Crystal & Symmetry & System & Method & Remark & Result \\
\hline
orthorhombic thallium mercury selenide Tl₂HgSe₂(010) & Pbam & slab thickness = 17.1 Å & PBEsol & - & electron affinity 4.67 eV \\
NiRhF6 & R-3 & - & r2SCAN & - & largest spin moment on one atom 1.806 μB \\
tetragonal Zr₄AuIn₃ intermetallic & P4/mmm & Na_Zr defect (next to 8 In and 4 Zr), 1-in-16 replacement & PET-MAD-S 1.6 (machine-learned potential) & - & substitution energy 0.86 eV \\
tetragonal Ti₄RhPd intermetallic & P4/mmm & neutral Vac_Ti defect (next to 1 Pd, 4 Rh and 9 Ti), 54-atom supercell, referenced to the pure elements & mBEEF & doubtful: it includes the strain energy of another functional's geometry & defect formation energy 3.48 eV \\
orthorhombic scandium telluride Sc₃Te₄ & Cmmm & Br_Te defect (5-fold site), 1-in-16 replacement & PET-MAD-S 1.6 (machine-learned potential) & - & substitution energy 0.09 eV \\
zirconium fluoride ZrF₄ & - & neutral Vac_F defect in a sheet, supercell of 40 atoms & HSEsol & - & theoretical widest gap near the Fermi level 7.524 eV; net spin moment of the cell 1 μB; largest spin moment on one atom 0.144 μB \\
AlTi₂C MAX phase & P6₃/mmc & Ge_C defect, 1-in-8 replacement & r2SCAN & - & lattice constant a 3.109 Å; lattice constant c 13.77 Å; mean distance from the doped site to its 6 nearest neighbours 2.338 Å; change in volume per atom 3.914 % \\
orthorhombic cesium potassium bromide CsK₂Br₃(010) & Immm & slab thickness = 13.7 Å & HISS & - & theoretical smallest direct gap 5.874 eV \\